First-principles data

HSE06 gives Pb substituting for Ta in Ta2Co in I4/mcm (25% Pb) a N(E) within ~0.4 eV of EF of 0.541 states/eV per atom.
HSE12s gives the (10-11) facet of Pt2NiSi4 in R-3m (9.7 Å film) a N(E) within ~0.2 eV of EF of 0.317 states/eV per atom.
HSE06+D3(BJ) predicts that the point defect Te_{Cl} (site 2 of 2) in InClBr2 in P1 (1 in 8) has a computed HOMO-LUMO energy gap ΔEHL of 1.690 eV, a net spin magnetisation per cell of 1 μ_B and a largest single-site spin moment (m_max) of 0.610 μ_B.
r²SCAN gives Ba4C2N4Br2ICl in P1 a cell volume per atom of 27.2 Å³/atom.
PBEsol predicts that the point defect Zn_{Zr} in Zr3O in P6_322 (1 in 18) has a N(E) within ~0.4 eV of EF of 0.694 states/eV per atom.
vdW-DF2 gives a neutral Sn interstitial in BaVSnF6 in P1 (27-atom cell) a computed HOMO-LUMO energy gap ΔEHL of 0.055 eV.
r2SCAN+SOC predicts that the neutral point defect V_{S} in a sheet of Ta2CS2 (35-atom cell) has a N(E) within ~0.4 eV of EF of 0.245 states/eV per atom.
optB88-vdW predicts that the neutral point defect V_{Ge} (8-fold site) in BaMg4Ge3 in P4/mmm (32-atom cell) has a N(E) within ~0.4 eV of EF of 0.257 states/eV per atom.
r2SCAN+D3(BJ)-ATM predicts that the neutral point defect Ti_{Zr} (site 1 of 3) in Zr5TiN6 in P-3m1 (36-atom cell, from the pure elements) has a formation energy E_f of 0.31 eV.
r2SCAN+rVV10 gives the point defect Si_{Sb} (site 1 of 3) in Sn2BiSb3Te8 in R3m (16.7% Si) a computed HOMO-LUMO energy gap ΔEHL of 0.000 eV.
r2SCAN+rVV10 gives the (010) facet of CoRhAs2 in P2_1/m (5.3 Å film) a computed energy gap of 0.00 eV.
LDA predicts that the point defect Cd_{Mn} in orthorhombic MnAl6 (1 in 6) has a N(E) within ~0.4 eV of EF of 0.358 states/eV per atom.